Computed values

SiO2 (amorphous, dried, strained exposed Si, 1.4 free OH/nm²), reaction [C6H6N]* + Ru(tmm)(CO)3 → [C6H6N]Ru(tmm)(CO)2* + CO (Ru(tmm)(CO)3 = tricarbonyl(trimethylenemethane)ruthenium) at a full inhibitor layer of aniline (bound by aniline → C6H6N* + H*; 1.4 per nm²), simulation cell cross-section 1.45 nm² by ωB97M-V//r²SCAN+rVV10 (remark: not checked against measurements; an unconfirmed saddle; one patch of a glass that a learned potential made; the slab has a lower form) → apparent barrier (transition state vs. separated reactants) 1.00 eV, ETS − EIS, with the adsorbed state as initial state (IS) 1.71 eV
the gas-phase reaction Ru(hfac)3 + H2O → Ru(OH)(hfac)2 + Hhfac, hfac: hexafluoroacetylacetonato by r²SCAN-D4//PBE0-D3(BJ) (remark: not checked against measurements) → reaction enthalpy at 298 K 155.2 kJ mol⁻¹
B-doped Nb(110) (one substitutional dopant, site 2.2 Å below the surface) by rev-vdW-DF2 (remark: this method missed its lab check on pure metals) → energy change on replacing one niobium atom with boron drawn from gaseous BH3 less 3/2 H2, the removed atom going to solid niobium -0.04 eV, seg. energy (ref. like site at depth 4.6 Å, negative favors this site) -0.19 eV
gaseous ZrFCl, name: chlorofluorozirconium by r²SCAN-D4//ωB97X-D3(BJ) (remark: not a one-electron transition, so may not be a spectrum's first strong band) → vertical ionization potential 7.46 eV
180° DW on (11-20) in wurtzite-type Al0.875B0.125N, armchair domain wall, single random-alloy snapshot (240 sites) by r²SCAN on r²SCAN+rVV10 geometries (remark: not checked against measurements) → domain-wall energy 302 mJ/m², mean Eb for domain wall motion by one step, wall kept flat 274 mJ/m²
gaseous TaF5(C2H4)⁻, doublet, anion of: (ethylene)pentafluorotantalum by ωB97X-D3(BJ) → shortest Ta–F bond length (central atom to ligand) 1.921 Å, largest Ta–F separation between centre and ligand 1.958 Å, distance from the tantalum centre to a ligand carbon atom 2.396 Å, smallest C2H4-Ta-F angle 83 degrees, largest C2H4-Ta-F angle 180 degrees, min ∠F-Ta-F 83 degrees
AlHBr2* on Al-terminated Al3Ta(110) by r²SCAN+rVV10//rev-vdW-DF2 (remark: the same calculation in rev-vdW-DF2 missed its lab check) → adsorption energy, with more negative values meaning stronger binding -2.55 eV, formation energy relative to Al(s), HBr(g) and H2(g) -4.22 eV
reaction Rh(MeCp)(chd)* → Rh(cyclo[CH2CHCHCHCHCH])(MeCp)* + H* on Rh(211), chd: 1,3-cyclohexadiene by harmonic transition-state theory on rev-vdW-DF2 (remark: this method missed its lab check on barriers; a bond is so stretched that an adsorbate may be little more than its pieces; DFT didn't follow the whole path) → lg(k_rev/s⁻¹) at 300 °C, site-normalised, unit coverages -6.7
surface reaction CCCHCHCC_ads → CHCHCC_ads + C2_ads over Mo(111) by harmonic transition-state theory on RPBE//rev-vdW-DF2 → lg(k_fwd/s⁻¹) at 200 °C -0.6, lg(k_fwd/s⁻¹) at 300 °C 1.8, lg(k_fwd/s⁻¹) at 400 °C 3.5, lg(k_rev/s⁻¹) at 300 °C, site-normalised, unit coverages 0.6
non-crystalline In-Zn oxide of metal composition In:Zn = 1:3, O atom (bonded to 2 In and 2 Zn; 3.08 Å from the defect) at interstitial H (charge +1; as a hydroxyl; nearest metals Zn at 2.4 Å, Zn at 2.5 Å, Zn at 2.6 Å, In at 2.7 Å and Zn at 2.8 Å) by r2SCAN (remark: not checked against measurements; a learned potential made the glass; includes a lasting rearrangement of the glass; without the cell's charged background, about 0.2 eV higher per unit of positive charge; with the core hole its sign may differ) → O 1s binding energy shift in the initial-state approximation, relative to the O mean in the pristine film 0.22 eV, initial-state ΔBE(O 1s) vs. the same atom without the defect 0.01 eV
polar orthorhombic (Pca21) Hf0.5Zr0.5O2 with Ti on 6.25% of the cation sites, film orientation (111), +1% biaxial strain, Hf15Zr15Ti2O64 simulation cell, one quasi-random structure by r2SCAN (remark: not checked against measurements) → εr^S (static, mean) 27.1, low-frequency dielectric constant along the growth direction at constant strain 26.4, orientationally averaged ε∞ 4.96, εa at fixed strain (static, long axis) 22.4, clamped static relative permittivity along b 29.5, ε33^S (static, polar axis c) 29.5
a-InGaZnO4 model prepared by cooling at 3 K/ps, Zn atom (bonded to 4 O; 3.35 Å from the defect) at an O vacancy (charge 0; the missing O was bonded to 2 In and 1 Zn; nearest metals In at 1.8 Å, In at 1.9 Å, Zn at 2.0 Å, Ga at 3.0 Å and Zn at 3.4 Å) by r2SCAN (remark: such values missed their lab check; a learned potential made the glass) → C_Q(⁶⁷Zn) 27.8 MHz, EFG tensor asymmetry 0.85
TiN(111) surface with a full O monolayer at bulk-continuation N sites, one in three O present as O-H, 3-hexyne adsorbed, simulation cell cross-section 0.93 nm² by transition-state theory on optB88-vdW//r²SCAN+rVV10 (remark: not checked against measurements) → molecular desorption activation energy from the local Arrhenius slope at 250 °C 0.87 eV, log10 of the rate constant for non-dissociative desorption in s⁻¹ at 150 °C 6.9, log10 of the rate constant for non-dissociative desorption in s⁻¹ at 250 °C 8.9, log10 of the rate constant for non-dissociative desorption in s⁻¹ at 350 °C 10.2, log10 of the rate constant for non-dissociative desorption in s⁻¹ at 450 °C 11.1
extra Zn atom in methyl-doped organosilicate glass (SiCOH) at one CH3 to three Si, averaged over the lowest-energy site in each cell by r2SCAN (remark: not checked against measurements; the glass is a bond-switching model) → ε(+/2+) − Ev 2.11 eV, ε(0/+) − Ev 2.16 eV
HBr on Si(111) whose top Si atoms each carry one CH3, molecularly adsorbed at 0.87 per nm² by r²SCAN+rVV10 → surface preparation energy (distortion to the adsorption geometry) 0.00 eV, E_def(adsorbate) 0.00 eV, interaction energy of the strained adsorbate and surface in the distortion/interaction analysis -0.15 eV, non-local van der Waals contribution to the adsorption energy -0.08 eV, ΔE_ZPE on adsorption 0.02 eV, highest-frequency harmonic mode of the adsorbate 2559 cm^-1
w-Al0.67Sc0.33N:(Ca,O) with Ca substituting 4.17% of cations and O substituting 4.17% of anions, fully relaxed, one Al30Sc16Ca2N46O2 SQS, lowest unconstrained polarization switching pathway found for 48 f.u. by r²SCAN+rVV10 (remark: not checked against measurements) → energy barrier to polarisation reversal, ΔEb 63.6 meV per formula unit
elementary step NH3* → NH2* + H* on F-covered Ir(111) with 7.8 preadsorbed F atoms per nm², cell cross-section 1.03 nm^2 by r²SCAN+rVV10//rev-vdW-DF2 (remark: the same calculation in rev-vdW-DF2 missed its lab check on clean surfaces' barriers) → activation energy from the adsorbed reactant 2.28 eV, ETS − E(separately adsorbed products) 1.04 eV, transition-state energy relative to that on the clean surface, both referenced to the gas phase -0.66 eV
AlN(10-10) slab with a single H adsorbed on every top-layer N and a single NH2 on every top-layer Al, band of the scissor of NH2 bonded to Al and Hf (one mode per cell) at the reacting site after the step N-H* + Hf(NEtMe)4 → N-Hf(NEtMe)3* + HNEtMe, supercell cross-section 0.9 nm² by PBEsol (remark: the product may have lower forms) → harmonic frequency 1512 cm^-1
amorphous Al2O3 with 7.2 OH per nm², reaction [C6H5S]* + MoO2Cl2 → Cl* + [C6H5S]MoO2Cl at a full inhibitor layer of benzenethiol (bound by PhSH + OH* → C6H5S* + H2O; 2.7 per nm²), 1.11 nm² cell, gas at 10 Pa by transition-state theory on r²SCAN+rVV10 (remark: not checked against measurements; from a constrained structure, not a true saddle; one patch of a glass that a learned potential made; the slab has a lower form; with estimated vibrations) → base-10 logarithm of the per-site net rate in s⁻¹ at 250 °C, assuming no competing reactions 4.2, base-10 logarithm of the per-site net rate in s⁻¹ at 400 °C, assuming no competing reactions 4.1, base-10 logarithm of the per-site net rate in s⁻¹ at 550 °C, assuming no competing reactions 4.0
cubic trimolybdenum silicide(2 1 0) slab (Pm-3n, #223), outer planes as cut: Mo4Si/Mo/Si/Mo at depths of 0.0/0.5/1.1/1.6 Å by RPBE//rev-vdW-DF2 (remark: not checked against measurements) → specific surface energy (at mid-range chemical potentials) 2.71 J/m^2
3C-silicon carbide, yttrium at the carbon position by r2SCAN → shortest Y–Si separation, defect charge +4 2.50 Å, Y off-site displacement, q = +4 0.97 Å, shortest Y–Si separation, defect charge +3 2.47 Å, Y off-site displacement, q = +3 0.99 Å, shortest Y–Si separation, defect charge +2 2.47 Å, Y off-site displacement, q = +2 0.95 Å
surface reaction CHCHCHO* + O* ⟶ CHCHCO* + OH* on the Cu(111) slab by rev-vdW-DF2 → transition-state C–H bond length for the bond being broken 1.38 Å, H-O separation at the saddle point for the nascent bond 1.31 Å, TS imaginary mode frequency with a frozen slab (absolute value) 1511 cm^-1, q_ads(TS), net Bader charge -1.53 e, zero-point energy correction to the forward activation energy -0.17 eV
polar orthorhombic (Pca21) ZrO2 with Gd on 6.25% of the cation sites and Nb on 6.25% of the cation sites, stress-free, one quasi-random Zr28Gd2Nb2O64 cell, uniform polarization reversal through the tetragonal structure by PBEsol (remark: not checked against measurements) → energy barrier to polarisation reversal, ΔEb 29.1 meV per formula unit, total energy change on polarization reversal with the dopant configuration frozen -3.6 meV per formula unit, spontaneous polarization Ps (half the switched charge along c) 53.7 μC/cm²
gaseous Si(CF3)F, name: fluoro(trifluoromethyl)silicon by ωB97X-D3(BJ) → distance between Si and C 1.986 Å, distance from the silicon centre to a ligand fluorine atom 1.606 Å, ∠C–Si–F 95 degrees